Relaxed structures from a DFT study of N on O's site next to Ti on Hf's site in HfSiO4 (I41/amd)

They can include metastable forms and reference structures, such as a clean host or a free molecule. Learned potentials proposed many of the starting structures, and made any amorphous part.

A periodic cell (Hf29NO119Si30Ti, charge +1), relaxed in HSE06:
180
Lattice="9.8859 3.2953 8.9375 3.2953 -9.8859 -8.9375 -3.2953 9.8859 -8.9375" pbc="T T T"
O -0.001 1.206 -15.976
O 1.218 -3.311 -14.477
O 1.211 -0.004 -13.816
Hf 3.29 0.005 -13.407
Si -0.02 3.292 -13.411
O 3.306 -2.07 -12.984
O 3.312 2.08 -12.989
O -0.018 2.078 -12.337
O -0.008 4.505 -12.334
Si 3.3 -3.286 -11.912
Hf 0.001 -0.002 -11.921
Si 3.305 3.285 -11.904
O 2.088 0.005 -11.503
O 4.521 0.015 -11.499
O -2.088 6.592 -11.501
O 2.076 -3.302 -10.846
O 4.508 -3.284 -10.828
O 2.083 3.279 -10.842
O 4.511 3.331 -10.811
Si 3.22 -6.585 -10.44
Si 3.3 0.004 -10.425
Hf -0.002 3.296 -10.433
Hf 6.578 3.256 -10.292
O 6.599 -1.221 -10.026
O -0.011 1.213 -10.018
O 6.585 1.19 -10.03
O 0.011 5.381 -10.019
O 3.257 -7.8 -9.361
O 3.255 -5.375 -9.358
O 3.293 -1.211 -9.352
O 3.31 1.216 -9.348
O 3.302 5.384 -9.35
Hf 3.3 -3.294 -8.932
Si 0.001 0.003 -8.939
Si 6.593 -0.024 -8.935
Hf 3.277 3.302 -8.933
Si 0.001 6.59 -8.937
O 1.209 -3.294 -8.525
O 5.389 -3.28 -8.5
O 1.214 3.29 -8.545
O 5.38 3.281 -8.482
O 7.798 3.275 -8.487
O 5.351 -6.599 -7.874
O 1.213 0 -7.865
O 5.385 -0.028 -7.857
O 7.804 0 -7.862
O -1.214 6.583 -7.861
O 1.216 6.606 -7.864
Hf 3.271 -6.593 -7.462
Si 0.018 3.307 -7.453
Si 6.614 -3.315 -7.435
Hf 3.291 -0.003 -7.447
Si 6.591 3.281 -7.401
Hf 3.291 6.598 -7.447
O 3.292 -4.512 -7.035
O 3.298 -2.087 -7.03
O 3.295 2.082 -7.031
O 9.894 2.075 -7.032
O 3.29 4.511 -7.035
O 6.587 -4.53 -6.366
O 0.035 2.087 -6.387
O 0.073 4.527 -6.391
O 6.593 4.503 -6.352
O 0.012 8.676 -6.368
O 6.697 -2.124 -6.328
O 6.59 2.064 -6.346
Hf 6.546 -6.604 -5.982
Si 3.301 -3.301 -5.955
Hf -0.005 0.017 -5.958
Si 3.305 3.297 -5.96
Si 9.887 3.29 -5.959
Hf 0.01 6.591 -5.957
Hf 6.583 6.591 -5.971
Hf 6.592 -0.018 -5.944
O 4.511 6.6 -5.552
O 8.658 6.594 -5.559
O 4.488 -6.598 -5.548
O 2.076 -0.002 -5.545
O 4.508 -0.019 -5.543
O 8.675 -0.003 -5.538
O 2.088 6.609 -5.545
O 2.087 -3.294 -4.878
O 4.516 -3.307 -4.877
O 2.102 3.298 -4.873
O 4.514 3.299 -4.884
O 8.676 3.282 -4.882
O 2.098 9.958 -4.861
N 8.861 -3.696 -4.695
Si 3.29 -0.006 -4.471
Si 9.89 -0.016 -4.473
Hf 0.028 3.312 -4.473
Hf 6.588 3.29 -4.456
Si 3.3 6.602 -4.473
Hf 6.59 -3.327 -4.429
O -0.026 1.224 -4.052
O 0.019 5.393 -4.054
O 6.59 5.383 -4.056
O 6.58 7.813 -4.059
O 6.591 -5.391 -4.044
O 9.468 -4.814 -3.956
O 6.617 -1.23 -4.05
O 6.587 1.197 -4.05
O 9.867 -1.266 -3.414
O 3.291 -1.218 -3.393
O 3.289 1.208 -3.398
O 9.893 1.178 -3.381
O 3.294 5.395 -3.393
O 3.298 7.829 -3.402
Hf 3.3 -3.299 -2.973
Si 6.595 -0.014 -2.974
Hf 3.273 3.294 -2.986
Si 6.586 6.598 -2.985
Hf 3.296 9.865 -2.988
Ti 9.88 -3.119 -2.908
O 5.414 -3.301 -2.564
O 11.866 -3.282 -2.568
O 1.152 3.299 -2.568
O 5.361 3.291 -2.575
O 7.798 3.285 -2.578
O 5.368 9.901 -2.557
O 7.857 -3.232 -2.533
O 1.189 -0.004 -1.904
O 5.378 -0.015 -1.903
O 7.809 -0.009 -1.899
O 5.373 6.6 -1.909
O 7.797 6.599 -1.903
Si 6.625 -3.281 -1.477
Hf 3.289 -0.004 -1.5
Hf 9.887 0.018 -1.472
Si 6.58 3.29 -1.512
Hf 3.295 6.578 -1.482
Si 6.587 9.89 -1.483
O 9.876 -4.518 -1.192
O 3.295 -2.085 -1.08
O 9.868 -2.098 -1.109
O 3.259 2.078 -1.099
O 9.889 2.087 -1.081
O 3.254 4.502 -1.094
O 6.589 -2.075 -0.393
O 6.587 2.079 -0.435
O 6.584 4.507 -0.444
O 6.588 8.677 -0.401
O 6.579 11.105 -0.412
Si 9.871 -3.338 -0.051
Hf 0.011 0.006 0.001
Hf 6.589 -0.001 0.001
Si 3.262 3.287 -0.021
Hf 6.592 6.591 -0.015
O 2.083 -0.008 0.408
O 4.508 0.009 0.411
O 8.677 0.004 0.411
O 4.513 6.555 0.405
O 8.676 6.623 0.422
O 8.668 -3.333 1.039
O 11.078 -3.331 1.035
O 4.486 3.292 1.029
O 8.673 3.283 1.071
Hf 6.578 3.294 1.423
Si 3.295 -0.004 1.485
Si 9.884 0.007 1.494
Hf 6.591 9.883 1.496
O 6.597 -1.194 1.927
O 6.61 1.232 1.89
O 6.674 5.367 1.851
O 6.51 7.788 1.952
O 9.874 -1.211 2.563
O 3.279 1.209 2.56
O 9.882 1.218 2.572
Si 6.596 0.037 2.981
Si 6.729 6.544 2.96
O 5.332 3.277 3.288
O 7.775 3.417 3.379
O 7.944 6.689 3.976
O 7.791 0.069 4.084
Si 6.502 3.487 4.348
Hf 9.895 0.011 4.473
O 9.85 2.097 4.886
O 6.564 2.503 5.602
Si 9.853 3.309 5.965
O 8.639 3.345 7.049

A periodic cell (Hf29NO119Si30Ti, net moment 1 μB), relaxed in HSE06:
180
Lattice="9.8859 3.2953 8.9375 3.2953 -9.8859 -8.9375 -3.2953 9.8859 -8.9375" pbc="T T T"
O 0.001 1.207 -15.967
O 1.213 -3.318 -14.481
O 1.208 -0.014 -13.816
Hf 3.295 -0.001 -13.407
Si 0 3.288 -13.404
O 3.296 -2.084 -12.994
O 3.289 2.081 -12.994
O -0.001 2.073 -12.33
O 0.008 4.501 -12.327
Si 3.294 -3.294 -11.916
Si 3.296 3.295 -11.92
O 2.081 -0.005 -11.503
O 4.508 0.001 -11.505
O -2.067 6.587 -11.5
O 4.517 3.307 -10.855
O 2.081 -3.296 -10.842
O 4.505 -3.292 -10.838
O 2.088 3.295 -10.839
Si 3.226 -6.593 -10.429
Si 3.296 0 -10.428
Hf 0.001 3.289 -10.428
Hf 6.59 3.324 -10.418
O 6.593 -1.209 -10.013
O 0 1.206 -10.019
O 6.594 1.216 -10.022
O 0.019 5.377 -10.017
O 3.261 -7.805 -9.35
O 3.263 -5.379 -9.354
O 3.3 1.215 -9.354
O 3.328 5.378 -9.351
O 3.295 -1.211 -9.35
Hf 3.294 -3.297 -8.937
Si 6.593 0.008 -8.941
Hf 3.296 3.298 -8.935
Hf 9.882 3.294 -8.936
Si 0.01 6.589 -8.939
O 1.212 -3.303 -8.525
O 5.378 -3.296 -8.522
O 1.213 3.292 -8.523
O 5.373 3.3 -8.516
O 7.804 3.299 -8.515
O 5.366 -6.59 -7.863
O 1.213 -0.001 -7.866
O 5.381 0.005 -7.863
O 7.805 0.006 -7.862
O -1.207 6.59 -7.866
O 1.22 6.59 -7.862
Hf 3.285 -6.592 -7.446
Si 6.591 -3.295 -7.447
Hf 3.298 0 -7.449
Si -0.001 3.295 -7.448
Si 6.588 3.298 -7.444
Hf 3.301 6.593 -7.446
O 3.304 -4.509 -7.032
O 3.3 -2.084 -7.031
O 3.288 2.084 -7.032
O 9.885 2.075 -7.033
O 3.285 4.509 -7.031
O 6.599 -4.508 -6.371
O 6.594 -2.082 -6.372
O -0.011 2.083 -6.372
O 6.587 2.085 -6.369
O -0.003 4.507 -6.372
O 6.587 4.511 -6.368
O -0.001 8.672 -6.373
Hf 6.583 -6.592 -5.964
Si 3.307 -3.296 -5.954
Hf 0.003 -0.001 -5.964
Hf 6.593 0 -5.958
Si 3.282 3.296 -5.954
Si 9.883 3.286 -5.956
Hf 0.001 6.589 -5.958
Hf 6.589 6.595 -5.955
O 4.506 -6.594 -5.543
O 2.083 0 -5.545
O 4.509 0 -5.545
O 8.674 -0.023 -5.542
O 2.081 6.594 -5.542
O 4.506 6.592 -5.541
O 8.673 6.587 -5.541
O 2.095 -3.298 -4.876
O 4.52 -3.297 -4.876
O 8.679 -3.271 -4.853
O 2.069 3.295 -4.876
O 4.495 3.297 -4.877
O 8.67 3.283 -4.879
O 2.084 9.894 -4.883
Hf 6.62 -3.293 -4.467
Si 3.296 -0.001 -4.469
Si 9.886 -0.049 -4.466
Hf -0.032 3.297 -4.466
Hf 6.58 3.297 -4.467
Si 3.292 6.595 -4.466
O 6.605 -5.379 -4.058
O 6.595 -1.213 -4.052
O -0.016 1.212 -4.058
O 6.587 1.213 -4.055
O -0.005 5.378 -4.052
O 6.588 5.378 -4.051
O 6.592 7.803 -4.052
N 9.885 -5.257 -3.387
O 9.886 -1.276 -3.393
O 3.302 -1.214 -3.392
O 3.287 1.212 -3.393
O 9.885 1.168 -3.391
O 3.286 5.381 -3.391
O 3.296 7.809 -3.391
Hf 3.321 -3.299 -2.977
Si 6.59 0.001 -2.979
Hf 3.266 3.297 -2.978
Hf 9.882 3.277 -2.982
Si 6.59 6.591 -2.975
Hf 3.3 9.898 -2.979
Ti 9.885 -3.244 -2.946
O 5.441 -3.299 -2.57
O 7.897 -3.299 -2.554
O 11.872 -3.3 -2.553
O 1.146 3.292 -2.57
O 5.361 3.298 -2.564
O 7.794 3.293 -2.567
O 5.388 9.886 -2.568
O 1.207 0 -1.903
O 5.377 0.002 -1.903
O 7.803 0 -1.904
O 5.377 6.591 -1.9
O 7.804 6.59 -1.9
Si 6.657 -3.297 -1.492
Hf 3.293 -0.001 -1.491
Hf 9.886 -0.015 -1.493
Si 6.579 3.297 -1.493
Hf 3.294 6.596 -1.489
Si 6.601 9.885 -1.491
O 9.884 -4.494 -1.06
O 3.312 -2.086 -1.081
O 9.884 -2.089 -1.102
O 3.272 2.084 -1.082
O 9.885 2.076 -1.082
O 3.273 4.507 -1.082
O 6.619 -2.082 -0.418
O 6.584 2.084 -0.417
O 6.585 4.509 -0.412
O 6.595 8.673 -0.411
O 6.592 11.099 -0.417
Si 9.884 -3.283 -0.003
Hf 6.591 -0.001 -0.001
Si 3.28 3.296 -0.005
Si 9.886 3.289 -0.006
Hf 6.59 6.591 0.011
O 2.08 -0.004 0.411
O 4.505 0.001 0.411
O 8.675 -0.006 0.414
O 4.507 6.588 0.413
O 8.674 6.589 0.412
O 8.676 -3.274 1.082
O 11.093 -3.275 1.082
O 4.498 3.295 1.065
O 8.672 3.291 1.068
Si 3.293 -0.002 1.488
Si 9.888 -0.001 1.49
Hf 6.587 3.297 1.477
Hf 6.593 9.877 1.491
O 6.588 -1.21 1.904
O 6.592 1.214 1.897
O 6.59 5.376 1.924
O 6.59 7.794 1.91
O 9.889 -1.208 2.573
O 3.288 1.211 2.563
O 9.892 1.214 2.563
Si 6.592 0.004 2.979
Si 6.59 6.591 3.009
O 5.369 3.28 3.378
O 7.809 3.282 3.38
O 7.806 0.007 4.055
O 7.796 6.615 4.085
Si 6.589 3.3 4.441
Hf 9.895 0 4.47
O 9.892 2.082 4.881
O 6.59 2.106 5.536
Si 9.884 3.295 5.955
O 8.664 3.306 7.022

A periodic cell (Hf29NO119Si30Ti, charge -1), relaxed in HSE06:
180
Lattice="9.8859 3.2953 8.9375 3.2953 -9.8859 -8.9375 -3.2953 9.8859 -8.9375" pbc="T T T"
O 0.004 1.208 -15.966
O 1.21 -3.317 -14.487
O 1.212 -0.007 -13.819
Hf 3.295 -0.001 -13.407
Si 0.004 3.284 -13.401
O 3.296 -2.082 -12.994
O 3.295 2.079 -12.993
O 0.001 2.071 -12.327
O 0.007 4.5 -12.327
Si 3.296 -3.295 -11.916
Si 3.295 3.292 -11.917
O 2.085 -0.004 -11.504
O 4.509 0.003 -11.503
O -2.068 6.588 -11.502
O 2.093 -3.285 -10.836
O 4.511 -3.294 -10.842
O 2.08 3.294 -10.843
O 4.497 3.283 -10.832
Hf 6.59 3.357 -10.455
Si 3.235 -6.595 -10.433
Si 3.297 -0.001 -10.426
Hf 0.002 3.283 -10.426
O 6.593 -1.199 -10.013
O 0.001 1.202 -10.014
O 6.593 1.231 -10.026
O 0.012 5.374 -10.015
O 3.265 -5.382 -9.351
O 3.273 -7.804 -9.347
O 3.304 -1.211 -9.349
O 3.291 1.211 -9.349
O 3.318 5.378 -9.347
Hf 3.287 -3.298 -8.937
Si 6.593 0.023 -8.945
Hf 3.3 3.297 -8.936
Hf 9.879 3.293 -8.937
Si 0.009 6.587 -8.939
O 1.225 -3.272 -8.509
O 5.377 -3.293 -8.525
O 1.212 3.292 -8.524
O 5.371 3.31 -8.516
O 7.806 3.31 -8.516
O 5.369 -6.59 -7.864
O 1.213 -0.012 -7.866
O 5.381 0.013 -7.865
O 7.805 0.013 -7.867
O -1.208 6.589 -7.866
O 1.218 6.59 -7.862
Si 6.588 3.302 -7.45
Hf 3.286 -6.594 -7.446
Si 6.589 -3.294 -7.446
Hf 3.296 -0.002 -7.447
Si 0 3.292 -7.446
Hf 3.303 6.591 -7.446
O 3.306 -4.51 -7.029
O 3.311 -2.083 -7.027
O 3.286 2.083 -7.03
O 9.885 2.078 -7.033
O 3.281 4.509 -7.027
O 6.59 -4.51 -6.376
O 6.592 -2.079 -6.376
O -0.001 2.077 -6.376
O 6.588 2.085 -6.374
O -0.001 4.507 -6.375
O 6.586 4.505 -6.361
O 0 8.671 -6.374
Hf 6.594 -6.588 -5.962
Si 3.313 -3.298 -5.952
Hf 6.598 0 -5.96
Si 3.278 3.295 -5.952
Si 9.884 3.288 -5.955
Hf -0.005 6.584 -5.957
Hf 6.59 6.591 -5.956
O 4.509 -6.599 -5.542
O 2.083 -0.004 -5.546
O 4.509 0.003 -5.545
O 8.677 -0.022 -5.549
O 2.08 6.597 -5.541
O 4.506 6.594 -5.535
O 8.674 6.586 -5.535
O 2.097 -3.299 -4.879
O 4.523 -3.299 -4.873
O 8.668 -3.293 -4.893
O 2.067 3.294 -4.873
O 4.494 3.297 -4.879
O 8.669 3.29 -4.882
O 2.083 9.89 -4.882
Hf 6.633 -3.295 -4.454
Si 9.886 -0.06 -4.455
Si 3.296 -0.001 -4.47
Hf -0.044 3.293 -4.454
Hf 6.581 3.295 -4.471
Si 3.29 6.6 -4.463
O 6.592 -5.385 -4.059
O 6.588 -1.209 -4.056
O -0.003 1.206 -4.058
O 6.587 1.214 -4.058
O 0.002 5.38 -4.055
O 6.593 7.805 -4.052
O 6.587 5.378 -4.049
N 9.885 -5.271 -3.386
O 9.886 -1.254 -3.376
O 3.301 -1.214 -3.394
O 3.29 1.212 -3.394
O 9.885 1.193 -3.415
O 3.287 5.385 -3.39
O 3.294 7.814 -3.389
Ti 9.885 -3.519 -3.011
Hf 3.322 -3.301 -2.978
Si 0.001 -0.002 -2.979
Si 6.588 0.001 -2.98
Hf 3.267 3.299 -2.979
Hf 9.882 3.264 -2.978
Si 6.59 6.592 -2.976
Hf 3.3 9.914 -2.978
O 5.418 -3.295 -2.559
O 7.861 -3.31 -2.57
O 11.909 -3.311 -2.57
O 1.17 3.296 -2.559
O 5.362 3.296 -2.567
O 7.792 3.292 -2.569
O 5.389 9.889 -2.567
O 1.217 0.001 -1.906
O 5.372 0 -1.907
O 7.792 0.012 -1.899
O 5.376 6.594 -1.902
O 7.804 6.59 -1.903
Si 6.65 -3.3 -1.495
Hf 9.886 -0.058 -1.521
Hf 3.295 -0.001 -1.49
Si 6.578 3.295 -1.494
Hf 3.293 6.603 -1.487
Si 6.602 9.886 -1.491
O 9.885 -4.478 -1.051
O 3.307 -2.087 -1.079
O 3.279 2.085 -1.081
O 9.887 2.071 -1.092
O 3.28 4.511 -1.08
O 9.886 -2.022 -0.987
O 6.619 -2.086 -0.414
O 6.577 2.084 -0.417
O 6.586 4.509 -0.419
O 6.595 8.671 -0.415
O 6.601 11.096 -0.413
Si 9.885 -3.263 0.01
Hf 6.601 -0.001 -0.002
Si 3.283 3.298 -0.004
Si 9.887 3.275 -0.01
Hf 6.59 6.589 0.007
O 2.082 -0.003 0.412
O 4.508 -0.002 0.411
O 8.665 0.023 0.428
O 4.505 6.592 0.412
O 8.675 6.587 0.412
O 8.675 -3.301 1.1
O 11.095 -3.301 1.1
O 4.5 3.296 1.064
O 8.673 3.283 1.065
Si 3.296 -0.002 1.488
Si 9.888 0.006 1.486
Hf 6.588 3.294 1.486
Hf 6.592 9.879 1.497
O 6.589 -1.214 1.907
O 6.584 1.21 1.898
O 6.59 5.378 1.901
O 6.59 7.795 1.898
O 9.889 -1.208 2.566
O 3.293 1.211 2.563
O 9.892 1.212 2.574
Si 6.592 0.003 2.979
Hf 9.88 3.294 2.975
Si 6.59 6.588 2.991
O 5.377 3.284 3.37
O 7.802 3.283 3.37
O 7.808 6.592 4.045
O 7.806 0.005 4.054
Hf 9.895 0.001 4.466
Si 6.59 3.335 4.46
O 9.89 2.08 4.884
O 6.591 2.104 5.528
O 8.685 3.283 7.044

A periodic cell (Hf29NO119Si30Ti, charge +1), relaxed in DD-r2SCAN (26.9% exact exchange):
180
Lattice="9.8282 3.2761 8.9057 3.2761 -9.8282 -8.9057 -3.2761 9.8282 -8.9057" pbc="T T T"
O 0.001 1.2 -15.914
Si 0.003 -0.007 -14.842
O 1.215 -3.295 -14.42
O 1.208 -0.007 -13.769
Hf 3.274 0.003 -13.358
Si -0.017 3.272 -13.362
O 3.288 -2.057 -12.933
O 3.294 2.065 -12.938
O -0.015 2.063 -12.295
O -0.005 4.479 -12.293
Si 3.283 -3.268 -11.868
Hf 0.003 -0.005 -11.878
Si 3.287 3.265 -11.862
O 2.076 0.005 -11.457
O 4.498 0.016 -11.453
O -2.071 6.551 -11.454
O 2.065 -3.285 -10.811
O 4.485 -3.265 -10.792
O 2.073 3.259 -10.806
O 4.491 3.312 -10.78
Si 3.203 -6.548 -10.402
Si 3.283 0.004 -10.387
Hf 0 3.276 -10.395
Hf 6.541 3.236 -10.257
O 6.563 -1.213 -9.986
O -0.009 1.207 -9.977
O 6.549 1.186 -9.984
O 0.014 5.347 -9.978
O 3.239 -7.757 -9.331
O 3.238 -5.343 -9.328
O 3.277 -1.206 -9.322
O 3.295 1.21 -9.318
O 3.285 5.349 -9.32
Hf 3.284 -3.276 -8.899
Si 0.002 0.002 -8.906
Si 6.557 -0.025 -8.901
Hf 3.261 3.282 -8.9
Si 0.004 6.551 -8.904
O 1.207 -3.276 -8.489
O 5.358 -3.258 -8.464
O 1.211 3.269 -8.51
O 7.756 3.257 -8.455
O 5.349 3.263 -8.449
O 5.32 -6.561 -7.849
O 1.21 0 -7.84
O 5.354 -0.031 -7.83
O 7.762 -0.002 -7.835
O -1.206 6.543 -7.836
O 1.213 6.566 -7.839
Hf 3.254 -6.556 -7.434
Si 6.579 -3.296 -7.408
Hf 3.275 -0.003 -7.419
Si 0.02 3.286 -7.425
Si 6.555 3.261 -7.375
Hf 3.274 6.559 -7.418
O 3.276 -4.488 -7.005
O 3.281 -2.074 -7
O 3.279 2.067 -7.001
O 9.838 2.059 -7.002
O 3.273 4.485 -7.005
O 0.036 2.072 -6.367
O 0.076 4.5 -6.37
O 6.551 -4.506 -6.347
O 6.665 -2.112 -6.307
O 6.554 2.049 -6.328
O 6.558 4.477 -6.332
O 0.015 8.623 -6.349
Hf 6.51 -6.567 -5.96
Si 3.284 -3.283 -5.933
Hf -0.003 0.014 -5.936
Hf 6.556 -0.019 -5.922
Si 3.289 3.278 -5.937
Hf 0.013 6.551 -5.934
Hf 6.547 6.551 -5.948
O 4.466 -6.562 -5.523
O 2.065 -0.003 -5.521
O 4.486 -0.02 -5.517
O 8.625 -0.002 -5.512
O 2.077 6.571 -5.52
O 4.488 6.561 -5.527
O 8.608 6.555 -5.534
O 2.077 -3.277 -4.863
O 4.495 -3.288 -4.863
O 2.091 3.279 -4.858
O 4.493 3.28 -4.869
O 8.626 3.261 -4.867
O 2.086 9.902 -4.85
N 8.812 -3.688 -4.675
Si 3.273 -0.006 -4.454
Si 9.835 -0.019 -4.455
Hf 0.032 3.292 -4.455
Si 3.283 6.568 -4.454
Hf 6.554 -3.309 -4.413
Hf 6.552 3.27 -4.439
O 6.554 -5.36 -4.026
O 6.582 -1.227 -4.03
O -0.021 1.218 -4.033
O 6.55 1.19 -4.03
O 6.554 5.349 -4.036
O 0.021 5.358 -4.034
O 6.545 7.768 -4.04
O 9.422 -4.806 -3.934
O 9.81 -1.264 -3.404
O 3.274 -1.213 -3.383
O 3.271 1.203 -3.389
O 9.838 1.17 -3.371
O 3.277 5.365 -3.383
O 3.281 7.791 -3.394
Hf 3.283 -3.28 -2.96
Si 6.559 -0.015 -2.962
Hf 3.256 3.277 -2.973
Si 6.551 6.559 -2.974
Hf 3.279 9.826 -2.978
Ti 9.823 -3.108 -2.895
O 5.384 -3.282 -2.551
O 11.797 -3.265 -2.555
O 1.149 3.279 -2.554
O 5.33 3.272 -2.56
O 7.756 3.264 -2.564
O 7.818 -3.217 -2.517
O 5.338 9.845 -2.544
O 1.185 -0.005 -1.899
O 5.347 -0.016 -1.9
O 7.767 -0.01 -1.895
O 5.343 6.561 -1.905
O 7.756 6.56 -1.899
Si 6.588 -3.263 -1.47
Hf 3.271 -0.004 -1.494
Hf 9.831 0.016 -1.465
Si 6.544 3.27 -1.505
Hf 3.278 6.544 -1.478
Si 6.551 9.831 -1.476
O 9.82 -4.492 -1.184
O 3.278 -2.072 -1.07
O 9.814 -2.085 -1.1
O 3.242 2.065 -1.089
O 9.833 2.072 -1.072
O 3.237 4.479 -1.085
O 6.554 -2.063 -0.395
O 6.55 2.065 -0.437
O 6.549 4.481 -0.445
O 6.551 8.624 -0.401
O 6.541 11.041 -0.414
Si 9.816 -3.318 -0.049
Hf 0.013 0.005 0.003
Hf 6.553 -0.002 0.001
Si 3.245 3.269 -0.021
Hf 6.556 6.55 -0.013
O 2.071 -0.009 0.411
O 4.485 0.008 0.414
O 8.627 0.002 0.414
O 4.491 6.516 0.408
O 8.625 6.585 0.427
O 8.618 -3.315 1.032
O 11.017 -3.313 1.029
O 4.464 3.274 1.023
O 8.623 3.263 1.066
Hf 6.541 3.271 1.42
Si 3.278 -0.006 1.48
Si 9.83 0.005 1.489
Hf 6.554 9.822 1.494
O 6.561 -1.19 1.925
O 6.574 1.223 1.886
O 6.639 5.33 1.85
O 6.47 7.74 1.955
O 3.26 1.202 2.547
O 9.819 -1.206 2.551
O 9.829 1.212 2.559
Si 6.56 0.036 2.971
Si 6.691 6.5 2.953
O 5.302 3.249 3.283
O 7.735 3.388 3.377
O 7.9 6.647 3.961
O 7.751 0.071 4.064
Si 6.466 3.449 4.339
Hf 9.84 0.01 4.458
O 9.797 2.081 4.874
O 6.526 2.453 5.578
Si 9.798 3.289 5.943
O 8.586 3.327 7.015

A periodic cell (Hf29NO119Si30Ti, net moment 1 μB), relaxed in DD-r2SCAN (26.9% exact exchange):
180
Lattice="9.8282 3.2761 8.9057 3.2761 -9.8282 -8.9057 -3.2761 9.8282 -8.9057" pbc="T T T"
O 0.001 1.203 -15.907
O 1.208 -3.298 -14.425
O 1.203 -0.014 -13.771
Hf 3.276 -0.001 -13.359
Si 0.001 3.269 -13.356
O 3.277 -2.069 -12.944
O 3.27 2.068 -12.944
O 0 2.059 -12.291
O 0.008 4.478 -12.288
Si 3.275 -3.274 -11.874
Si 3.278 3.276 -11.878
O 2.068 -0.005 -11.459
O 4.484 0.002 -11.461
O -2.052 6.55 -11.456
O 2.067 -3.275 -10.808
O 4.481 -3.272 -10.804
O 2.075 3.277 -10.805
O 4.493 3.288 -10.82
Si 3.206 -6.554 -10.392
Si 3.277 0.001 -10.391
Hf 0.001 3.27 -10.391
Hf 6.552 3.305 -10.38
O 6.555 -1.202 -9.974
O 0.001 1.201 -9.98
O 6.556 1.211 -9.982
O 0.019 5.344 -9.977
O 3.242 -7.76 -9.321
O 3.244 -5.345 -9.326
O 3.276 -1.205 -9.321
O 3.281 1.21 -9.325
O 3.31 5.346 -9.322
Hf 3.276 -3.277 -8.905
Si 6.555 0.009 -8.909
Hf 3.277 3.279 -8.904
Hf 9.825 3.275 -8.904
Si 0.011 6.551 -8.908
O 1.207 -3.283 -8.491
O 5.345 -3.276 -8.488
O 1.208 3.274 -8.489
O 5.341 3.28 -8.482
O 7.761 3.279 -8.481
O 5.334 -6.55 -7.839
O 1.208 0 -7.842
O 5.348 0.006 -7.839
O 7.762 0.007 -7.838
O -1.201 6.553 -7.843
O 1.216 6.552 -7.839
Hf 3.266 -6.552 -7.42
Si 6.553 -3.275 -7.421
Hf 3.279 0.001 -7.423
Si -0.001 3.276 -7.422
Si 6.55 3.279 -7.417
Hf 3.282 6.555 -7.42
O 3.285 -4.483 -7.003
O 3.281 -2.069 -7.003
O 3.268 2.07 -7.003
O 9.828 2.062 -7.005
O 3.267 4.485 -7.002
O 6.562 -4.482 -6.353
O 6.555 -2.067 -6.354
O -0.011 2.07 -6.353
O -0.002 4.484 -6.355
O 6.549 4.487 -6.35
O 0 8.62 -6.355
O 6.549 2.072 -6.35
Hf 6.545 -6.553 -5.943
Si 3.288 -3.277 -5.933
Hf 0.004 0 -5.943
Hf 6.555 0.001 -5.937
Si 3.263 3.277 -5.933
Si 9.825 3.268 -5.936
Hf 0.001 6.551 -5.937
Hf 6.551 6.557 -5.935
O 4.482 -6.554 -5.519
O 2.07 0 -5.521
O 4.485 0.001 -5.521
O 8.622 -0.022 -5.518
O 8.621 6.549 -5.518
O 2.067 6.556 -5.519
O 4.482 6.554 -5.518
O 2.082 -3.278 -4.863
O 4.497 -3.277 -4.864
O 2.055 3.276 -4.863
O 4.47 3.278 -4.864
O 8.618 3.265 -4.866
O 2.071 9.837 -4.87
O 8.627 -3.246 -4.842
Hf 6.582 -3.273 -4.452
Si 3.277 0 -4.453
Si 9.829 -0.048 -4.45
Hf -0.031 3.279 -4.451
Hf 6.541 3.278 -4.451
Si 3.273 6.557 -4.45
O 6.569 -5.345 -4.04
O 6.557 -1.206 -4.034
O -0.018 1.208 -4.039
O 6.549 1.208 -4.037
O -0.005 5.345 -4.033
O 6.55 5.346 -4.033
O 6.555 7.76 -4.034
N 9.827 -5.223 -3.382
O 9.829 -1.269 -3.385
O 3.283 -1.208 -3.384
O 3.268 1.207 -3.385
O 9.827 1.164 -3.383
O 3.267 5.349 -3.383
O 3.277 7.766 -3.384
Hf 3.304 -3.279 -2.966
Si 6.552 0.002 -2.968
Hf 3.247 3.279 -2.967
Hf 9.824 3.259 -2.972
Si 6.552 6.553 -2.965
Hf 3.281 9.841 -2.968
Ti 9.828 -3.22 -2.936
O 5.409 -3.28 -2.557
O 1.141 3.273 -2.557
O 5.328 3.28 -2.551
O 7.75 3.275 -2.554
O 5.356 9.83 -2.555
O 7.856 -3.278 -2.541
O 11.799 -3.279 -2.54
O 1.202 0.001 -1.901
O 5.344 0.003 -1.9
O 7.76 0.001 -1.901
O 5.345 6.553 -1.898
O 7.761 6.552 -1.898
Si 6.62 -3.277 -1.487
Hf 3.274 0 -1.486
Hf 9.828 -0.014 -1.487
Si 6.54 3.279 -1.488
Hf 3.275 6.558 -1.484
Si 6.564 9.828 -1.486
O 3.294 -2.072 -1.073
O 9.827 -2.075 -1.094
O 3.253 2.071 -1.074
O 9.828 2.063 -1.074
O 3.253 4.484 -1.074
O 9.827 -4.47 -1.049
O 6.582 -2.068 -0.421
O 6.546 2.071 -0.42
O 6.547 4.485 -0.415
O 6.557 8.622 -0.414
O 6.555 11.037 -0.42
Si 9.827 -3.263 -0.003
Hf 6.553 0 -0.001
Si 3.261 3.278 -0.005
Si 9.829 3.271 -0.006
Hf 6.552 6.554 0.01
O 2.067 -0.004 0.414
O 4.481 0.002 0.414
O 8.624 -0.006 0.416
O 4.483 6.55 0.415
O 8.623 6.552 0.414
O 8.624 -3.253 1.074
O 11.03 -3.254 1.074
O 4.474 3.276 1.057
O 8.62 3.273 1.06
Si 3.274 -0.001 1.482
Si 9.83 0 1.485
Hf 6.549 3.279 1.472
Hf 6.555 9.821 1.485
O 6.549 -1.204 1.901
O 6.554 1.209 1.894
O 6.552 5.344 1.922
O 6.553 7.751 1.905
O 3.269 1.206 2.55
O 9.836 1.209 2.55
O 9.832 -1.201 2.56
Si 6.555 0.005 2.968
Si 6.552 6.554 2.997
O 5.336 3.26 3.37
O 7.765 3.262 3.371
O 7.763 0.008 4.036
O 7.753 6.582 4.064
Si 6.551 3.279 4.424
Hf 9.838 0.001 4.454
O 9.835 2.07 4.867
O 6.552 2.092 5.512
Si 9.827 3.277 5.934
O 8.612 3.287 6.993
